Calculated properties

Calculations on the Hf$_{In}$–V$_{O}$ pair in InGaZnO$_{4}$ (P2/m) (ordered cation arrangement, In site coordinated by 6 O (mean bond 2.19 Å), O site coordinated by 1 Ga + 3 In (mean bond 2.15 Å), magnetization 1 μB in the +2 charge state and 0 μB in the +1 charge state, metastable geometry in the +1 charge state) with DD-r2SCAN + one-dimensional multiphonon theory with HSE06 coupling (remark: one charge is never the lowest (negative U); the pair isn't bound at some charges; near or past the s-wave limit, so it only shows fast capture; such values missed their lab check badly, and real capture can be far faster) yield a direct multiphonon electron capture cross-section at 300 K, charge state +2 of 1.1e-11 cm².